We ran r2SCAN on rutile-type osmium dioxide and found that its DOS(EF) (with SOC) is 0.32 per eV per atom and its cohesive energy with SOC is 5.57 eV atom⁻¹. As measured, it has a cohesive energy of 5.47 eV per atom (heats of formation).

We ran HSE06 + SOC on p-type conduction in YCN2F (P21/m) and found that its S at carrier concentration 1e+18 cm⁻³ and T = 300 K is 563 μV K⁻¹, its S at carrier concentration 1e+19 cm⁻³ and T = 300 K is 365 μV K⁻¹, its S at carrier concentration 1e+20 cm⁻³ and T = 300 K is 170 μV K⁻¹ and its S at carrier concentration 1e+21 cm⁻³ and T = 300 K is 69 μV K⁻¹.

When beta-arsenic tritelluride (R-3m) is calculated with r2SCAN+rVV10 and r2SCAN, the ⟨ε∞⟩ is 49.39.

When lanarkite-type Pb2O5Se is calculated with r2SCAN, the wavenumber of the most intense infrared band is 829 cm-1, the IR intensity of the most intense mode is 936 km/mol, the sum of infrared (IR) band intensities is 5104 km/mol and the largest ωLO among the polar modes is 891 cm-1.